When an O atom (bonded to 2 In and 2 Zn; 3.61 Å from the defect) at an O vacancy holding one H (charge +1; as H on metal; the missing O was bonded to 1 In and 2 Zn; nearest metals Zn at 1.8 Å, In at 2.2 Å, Zn at 2.3 Å, In at 2.8 Å and Ga at 3.1 Å) in amorphous InGaZnO4 (cooled at 270 K/ps) is calculated with r2SCAN (remark: not checked against measurements; a learned potential made the glass; includes a lasting rearrangement of the glass; without the cell's charged background, about 0.2 eV higher per unit of positive charge; with the core hole its sign may differ), the initial-state O 1s binding energy relative to the average for oxygen in the defect-free film is 0.12 eV and the initial-state ΔBE(O 1s) vs. the same atom without the defect is 0.40 eV.